Simulation summary

Task: estimate the r2SCAN+U+rVV10 result for CuSeO4 (Pnma).
Answer: volumetric mass density 4.73 g/cm^3 and ΔE vs. competing phases -58 meV atom⁻¹

Task: estimate the r2SCAN+U result for Fe₄SrO₇ (P3̄1m, no. 162).
Answer: volumetric mass density 4.38 g/cm^3 and ΔE vs. competing phases 145 meV atom⁻¹

Q: What does r²SCAN give for InMgN (P4/nmm, no. 129)?
A: The volumetric mass density is 4.69 g/cm^3, the ΔE vs. competing phases is 27 meV atom⁻¹, the atomization energy per atom is 3.47 eV atom⁻¹ and the Fermi-level density of states is 0.12 per eV per atom.

Q: What does r²SCAN give for Ba2Mg3O5 (Cmcm)?
A: The volumetric mass density is 4.91 g/cm^3, the ΔE vs. competing phases is 46 meV atom⁻¹ and the atomization energy per atom is 5.18 eV atom⁻¹.

Task: estimate the r²SCAN result for Zr₃S (Cm, no. 8).
Answer: volumetric mass density 6.31 g/cm^3, ΔE vs. competing phases 127 meV atom⁻¹, atomization energy per atom 5.82 eV atom⁻¹ and Fermi-level density of states 0.81 per eV per atom

Task: estimate the r2SCAN+U result for Sr3NiO5 (P-1).
Answer: volumetric mass density 5.36 g/cm^3 and ΔE vs. competing phases 21 meV atom⁻¹

Task: estimate the r²SCAN result for FeMn₃Ge₃ (Pm, no. 6).
Answer: volumetric mass density 7.41 g/cm^3, ΔE vs. competing phases 59 meV atom⁻¹, atomization energy per atom 3.81 eV atom⁻¹ and Fermi-level density of states 0.46 per eV per atom

Q: What does r²SCAN give for AlCr₃C (Pm3̄m, no. 221)?
A: The volumetric mass density is 5.28 g/cm^3, the ΔE vs. competing phases is 86 meV atom⁻¹, the atomization energy per atom is 4.36 eV atom⁻¹ and the Fermi-level density of states is 0.39 per eV per atom.

Task: estimate the r²SCAN result for FePdSi (Pnma) (no spin).
Answer: volumetric mass density 8.48 g/cm^3, atomization energy per atom 4.63 eV atom⁻¹ and Fermi-level density of states 0.674 per eV per atom

Q: What does r²SCAN give for alpha-cristobalite silica (P4₁2₁2, no. 92)?
A: The volumetric mass density is 2.32 g/cm^3 and the atomization energy per atom is 6.46 eV atom⁻¹.
When it is measured, the density is 2.26 g/cm³ (cristobalite, X-ray density, phase in fly ash sintered at 1200 C, X-ray diffraction) and the cohesive energy is 6.4 eV per atom (α-cristobalite).

Task: estimate the r²SCAN result for RuBa₃O₅ (C2/m, no. 12).
Answer: volumetric mass density 6.57 g/cm^3, ΔE vs. competing phases -5 meV atom⁻¹, atomization energy per atom 5.36 eV atom⁻¹ and Fermi-level density of states 0.13 per eV per atom

Task: estimate the r2SCAN+rVV10 result for Cl₂OF₆ (P2₁2₁2₁, no. 19).
Answer: volumetric mass density 2.46 g/cm^3 and atomization energy per atom 1.84 eV atom⁻¹

Q: What does r²SCAN give for Mg3Hf5B8 (P-3m1)?
A: The volumetric mass density is 8.41 g/cm^3, the ΔE vs. competing phases is 11 meV atom⁻¹, the atomization energy per atom is 6.20 eV atom⁻¹ and the Fermi-level density of states is 0.16 per eV per atom.

Q: What does r²SCAN give for niobium(III) oxide (R3̄, no. 148)?
A: The volumetric mass density is 5.69 g/cm^3, the ΔE vs. competing phases is -24 meV atom⁻¹ and the atomization energy per atom is 6.86 eV atom⁻¹.

Task: estimate the r²SCAN result for AlScCu₂O₄ (P3, no. 143).
Answer: volumetric mass density 4.83 g/cm^3, ΔE vs. competing phases 57 meV atom⁻¹, atomization energy per atom 5.73 eV atom⁻¹ and Fermi-level density of states 0.08 per eV per atom

Task: estimate the r²SCAN result for PdNiGe (P4/nmm, no. 129).
Answer: volumetric mass density 9.75 g/cm^3, ΔE vs. competing phases -45 meV atom⁻¹, atomization energy per atom 4.65 eV atom⁻¹ and Fermi-level density of states 0.15 per eV per atom
In the lab, it shows a density of 9.74 g/cm³ (PbFCl type, X-ray density, X-ray diffraction).

Q: What does r2SCAN+U give for VSnMnO₆ (P2₁/c, no. 14)?
A: The volumetric mass density is 4.98 g/cm^3 and the ΔE vs. competing phases is 58 meV atom⁻¹.

Task: estimate the r²SCAN result for Ir2O3 (Pm).
Answer: volumetric mass density 12.93 g/cm^3, ΔE vs. competing phases 68 meV atom⁻¹ and Fermi-level density of states 0.54 per eV per atom

Q: What does r²SCAN give for WVN₃ (P2₁/c, no. 14)?
A: The volumetric mass density is 9.39 g/cm^3, the atomization energy per atom is 6.16 eV atom⁻¹ and the Fermi-level density of states is 0.155 per eV per atom.

Q: What does r²SCAN give for tantalum dioxide (Fm3̄m, no. 225)?
A: The volumetric mass density is 11.44 g/cm^3, the ΔE vs. competing phases is 297 meV atom⁻¹, the atomization energy per atom is 7.14 eV atom⁻¹ and the Fermi-level density of states is 0.47 per eV per atom.
In experiments on TaO2 (phase not stated), the density is 10 g/cm³ (tetragonal).

Task: estimate the vdW-DF3-opt2 result for Al₂MgSb₂Se₄ (P3̄m1, no. 164).
Answer: volumetric mass density 4.40 g/cm^3 and ΔE vs. competing phases 55 meV atom⁻¹

Task: estimate the r2SCAN+rVV10 result for In₂BiYO₆ (I4/mmm, no. 139).
Answer: volumetric mass density 8.10 g/cm^3, ΔE vs. competing phases 283 meV atom⁻¹ and atomization energy per atom 4.92 eV atom⁻¹

Task: estimate the r²SCAN result for Pd₂V₂N (R3̄m, no. 166).
Answer: volumetric mass density 9.01 g/cm^3, ΔE vs. competing phases 58 meV atom⁻¹, atomization energy per atom 5.14 eV atom⁻¹ and Fermi-level density of states 1.01 per eV per atom

Q: What does r²SCAN give for IrReTi₂ (Cmcm, no. 63)?
A: The volumetric mass density is 13.30 g/cm^3, the ΔE vs. competing phases is -95 meV atom⁻¹, the atomization energy per atom is 6.85 eV atom⁻¹ and the Fermi-level density of states is 0.17 per eV per atom.

Q: What does r2SCAN+rVV10 give for PdCoSb₂ (P3̄m1, no. 164)?
A: The volumetric mass density is 9.29 g/cm^3, the ΔE vs. competing phases is 32 meV atom⁻¹, the atomization energy per atom is 3.99 eV atom⁻¹ and the Fermi-level density of states is 0.47 per eV per atom.

Q: What does r2SCAN+rVV10 give for TiMgLuH₇ (C222₁, no. 20)?
A: The volumetric mass density is 5.20 g/cm^3, the ΔE vs. competing phases is 199 meV atom⁻¹, the atomization energy per atom is 3.11 eV atom⁻¹ and the Fermi-level density of states is 0.04 per eV per atom.

Q: What does r2SCAN+rVV10 give for Cd2Ga3P3Se2 (C2)?
A: The volumetric mass density is 4.93 g/cm^3, the ΔE vs. competing phases is 80 meV atom⁻¹ and the atomization energy per atom is 3.30 eV atom⁻¹.

Task: estimate the r²SCAN result for VRuYO₆ (Cccm, no. 66).
Answer: volumetric mass density 5.16 g/cm^3, ΔE vs. competing phases 331 meV atom⁻¹, atomization energy per atom 5.83 eV atom⁻¹ and Fermi-level density of states 0.28 per eV per atom

Task: estimate the r2SCAN+rVV10 result for TiCo₃S₅ (Cm, no. 8).
Answer: volumetric mass density 3.90 g/cm^3, ΔE vs. competing phases 131 meV atom⁻¹, atomization energy per atom 4.65 eV atom⁻¹ and Fermi-level density of states 0.05 per eV per atom

Q: What does r²SCAN give for GaY₄N₅ (P1, no. 1)?
A: The volumetric mass density is 5.76 g/cm^3, the ΔE vs. competing phases is 191 meV atom⁻¹ and the atomization energy per atom is 5.83 eV atom⁻¹.

Q: What does r²SCAN give for Bi3InIr4O14 (R-3m)?
A: The volumetric mass density is 10.74 g/cm^3, the ΔE vs. competing phases is -5 meV atom⁻¹, the atomization energy per atom is 4.70 eV atom⁻¹ and the Fermi-level density of states is 0.40 per eV per atom.

Task: estimate the r²SCAN result for Be₁₃Si₃B₆C₂ (I4̄3m, no. 217).
Answer: volumetric mass density 2.48 g/cm^3, ΔE vs. competing phases 30 meV atom⁻¹ and atomization energy per atom 4.91 eV atom⁻¹